Computed values

[RPBE ΔSCF on r²SCAN+rVV10 geometries] pristine cobalt (0001) substrate, surface Co atom (bonded to 9 Co, and to Cl of the adsorbate; 0.1 Å above the adsorbate-free surface's top heavy atom; one of 4 alike) beside intact adsorbed MoOCl4, coverage 1.19 per nm² (remark: its lab check passed, but had no case like this; at best metastable, as a reacted form is lower; about the mean of a spin-split line): Co 2p3/2 binding energy shift relative to the substrate peak = -0.22 eV